According to PBEsol, GaRh2Ta [#139] has an atomic volume of 14.5 A^3/atom. According to HSE06, Sr2PtH4 [I4/mmm] (-2% biaxial strain in the (001) plane) has an atomic volume of 14.3 A^3/atom.